First-principles data

When the Σ83(735)[11-2] symmetric tilt grain boundary in fcc silver is calculated with DFT (r2SCAN) (remark: not checked against measurements), the work of separation is 1.58 J m⁻².
We ran DFT (r2SCAN) on a regular In-O bond near the interface of amorphous Al2O3 on amorphous InGaZnO4 (2.0 Å into the amorphous InGaZnO4 from interface 1, total charge 0, reaction: In-O + NH3 → In-NH2 + H-O) (remark: one path at one site in one model; the bonds that change differ from those named; an end point may not be fully relaxed; not checked against measurements) and found that its EIS − E(site⁰) − E(NH3, gas) is 0.00 eV.
When the elementary step (CH3)3CN* + * → CH3C(CH2)(CH3)N* + H* on tetragonal WSi2(112) with Si termination is calculated with rev-vdW-DF2 (remark: not checked against measurements), the reaction energy with each species adsorbed separately is -0.52 eV.
We ran PBEsol ΔSCF on HSE06 geometries on a Si atom (bonded to 2 O at 1.64 to 1.65 Å and 2 Si at 2.32 to 2.35 Å; 0.6 Å from the defect's centre; 0.9 Å into the Si from the interface) at a regular Si-Si bond with added F (charge 0; spin moment 1 μB; 0.5 Å into the Si from the interface) in a stack of model 3 of the SiO2/Si(001) interface (remark: atoms' shifts narrowly missed their lab check; one small model of the interface; the passivant doesn't stay bonded at the defect; the named bond stays whole, and another breaks; the frozen core made Si's shifts 12% too large in test molecules) and found that its initial-state (IS) core-level shift ΔEIS of Si 2p, with the mean binding energy inside the defect-free silicon taken as zero is 0.95 eV and its final-state contribution to the Si 2p core-level shift relative to the mean line inside defect-free Si is 0.65 eV.
We ran PBE0-D3(BJ)//ωB97X-D3(BJ) on gaseous GaCpCl2 (name: dichloro(cyclopentadienyl)gallium) (remark: not checked against measurements) and found that its ionisation energy (vertical) is 9.17 eV, its adiabatic ionisation energy to the rearranged cation is 8.43 eV, its AEA (anion rearranges) is 1.48 eV and its vertical electron detachment energy of the rearranged anion is 2.94 eV.
We ran DFT (r2SCAN) on AgTe3 [Im-3m] (r2SCAN structure) (remark: without dispersion, so weakly bound layers or chains may lie too far apart; the lattice has imaginary phonons at 295 K in one or more functionals) and found that its ρ₀λ product (constant mean free path approximation) is 12.1 ×10⁻¹⁶ Ω m².
We ran RPBE ΔSCF on r2SCAN+rVV10 geometries on a C atom (in C2H6N; bonded to 3 H and N; one of 2 alike) of the adsorbed product of the step Hf(NMe2)4 → Hf(NMe2)3* + NMe2* on bare W(110) (coverage 0.88 per nm²) (remark: its lab check passed, but had no case like this; the product may have lower forms) and found that its C 1s core-level binding energy relative to EF (calibrated against one experimental peak) is 285.31 eV.
When isolated potassium adatom on an unsupported 2H-WS2 monolayer is calculated with hybrid DFT (HSE06) (remark: depends on the cell's size; not checked against measurements), the neutral defect formation energy referenced to bcc K is -0.37 eV.
We ran LAK on r2SCAN geometries on an In atom (bonded to 5 O; 3.69 Å from the defect) at an O vacancy (charge 0; the missing O was bonded to 1 In and 3 Zn; nearest metals Zn at 1.7 Å, In at 1.9 Å, Zn at 2.1 Å, Zn at 2.4 Å and Zn at 3.2 Å) in non-crystalline In-Zn oxide of metal composition In:Zn = 1:3 (remark: such values missed their lab check, which had only other elements; a learned potential made the glass; it may ionize in a larger cell) and found that its ¹¹⁵In quadrupolar coupling constant C_Q is 171 MHz.
When the reaction Ru(CH3C(O)CHC(CH2)O)(acac)(CO)2* → Ru(acac)(CO)2* + CH3C(O)CHC(CH2)O* on Ru(10-15) (acac: acetylacetonate) is calculated with rev-vdW-DF2 (remark: this method missed its lab check; the barrier may be far too high, as the path may not begin at the reactant's lowest pose), the activation energy (Ea) relative to the adsorbed reactant state is 0.58 eV.
When a nearest-neighbor P_{Si}–Ga_{Si} pair in α-quartz SiO2 (charge -1, spin 1/2, about C1 symmetry, nucleus: Si with 4 O at 1.61 to 1.62 Å, 3.03 Å from the atom with the most spin) is calculated with hybrid DFT (HSE06) (remark: this charge is never the stable one), the Voronoi spin population of the atom is 0.004 electrons, the l = 1 component of the spin population in the atom's PAW sphere is 0.001 electrons and the d-projected spin magnetization within the atom's PAW sphere is 0.002 electrons.
When pseudomorphic Nb on bare WC(0001), ending in W is calculated with r2SCAN+rVV10 (remark: this method missed its lab check on wetting), the differential formation energy per atom of monolayer 1, unstrained bulk metal reference (wetting if negative) is -0.10 eV, the ΔE per atom for adding monolayer 2 from unstrained bulk metal is 0.09 eV, the ΔE per atom for adding monolayer 3 from unstrained bulk metal is 0.08 eV, the γ(1 ML/substrate) − γ(bare substrate), with μ_metal = E_bulk is -0.21 J m⁻² and the per-atom atomization energy of the first adsorbed monolayer, to free atoms and the bare substrate is 6.86 eV.
When the gas-phase ion-pair formation e⁻ + SnCl4(py) → SnCl3(py)⁺ + Cl⁻ + e⁻ (py: pyridine) is calculated with ωB97M-V//ωB97X-D3(BJ) (remark: not checked against measurements), the reaction threshold energy from thermochemistry at 0 K is 6.20 eV.
We ran PBEsol on r2SCAN+rVV10 geometries on Zr substituting for Hf at the 180° domain wall on (010) in ferroelectric orthorhombic (Pca2_1) Hf0.5Zr0.5O2 (with the tetragonal pattern kept and the polar layers in register, cations ordered in planes that alternate along c, at +1% biaxial strain across the polar axis, charge 0, defect at (0, 0, 0) of the non-polar parent's cell, one defect per 53 Å² of wall) (remark: not checked against measurements) and found that its E_bind (defect–wall, positive when attractive) is 0.016 eV and its absolute energy difference between the two domains is 0.000 eV.
We ran rev-vdW-DF2//r2SCAN+rVV10 on SiPh(OMe)3 adsorbed on β-Si3N4(0001) with 6.0 NH2 and 6.0 NH per nm² (coverage 0.67 per nm², intact) (remark: not checked against measurements) and found that its E_slab+ads − E_slab − E_ads,free is -0.69 eV.
We ran HSE06 on r2SCAN geometries on an O atom (bonded to 2 Ga and 1 Zn; 2.80 Å from the defect) at interstitial H (charge -1; as H on metal; nearest metals In at 1.7 Å, Zn at 2.5 Å, Ga at 2.7 Å, Ga at 2.7 Å and Ga at 3.6 Å) in amorphous InGaZnO4 (cooled at 3 K/ps) (remark: such values missed their lab check; a learned potential made the glass; usually not the lowest form at this charge; includes a lasting rearrangement of the glass) and found that its C_Q (e²qQ/h) of ¹⁷O is 4.85 MHz.